## ZrSHCl in R3m, +2.4% uniaxial strain along [1-100]
rVV10 results
calculated minimum direct band gap: 2.065 eV

## As1 In4 P2 Sb1 in P3m1
r2SCANh+SOC results
calculated minimum direct band gap: 0.339 eV

## Cl1 Cs1 O6 Ti1 in P312
HSE06 results
calculated minimum direct band gap: 3.162 eV

## Au1 Ba2 P1 in R3m
GW (G₀W₀@r2SCAN) results
calculated minimum direct band gap: 1.454 eV

## Os1 P4 Si4 in P1, -3% uniaxial strain along [010]
HISS results
calculated minimum direct band gap: 2.879 eV

## Sb1 Te2 Tl1 in R3m
BLYP results
calculated minimum direct band gap: 0.735 eV

## As1 B4 N1 P2 in R3m
r²SCAN results
calculated minimum direct band gap: 0.207 eV

## ordered BeSe₀.₅Te₀.₅ in I-42d, +2.25% biaxial strain in the (100) plane, other dimensions held
HSE06 results
calculated minimum direct band gap: 3.106 eV